DFT results

At the rev-vdW-DF2 level, the band of the O-H stretch of OH bonded to Hf (the lower in wavenumber of 2 such; one mode per cell) at the reacting site before the step O-H* + O-Hf(OH)3* → (O)2Hf(OH)2* + H2O (earlier: HfCl4 binds at O-H and loses Cl as HCl, then H2O replaces the grafted group's Cl with OH, releasing HCl (three times)) on amorphous SiO₂ slab bearing 4.1 OH per square nanometer of surface (supercell cross-section 1.5 nm²) (remark: one small patch, and a learned potential made the glass) shows a d_avg of the bonds involved in the stretching mode of 0.971 angstrom.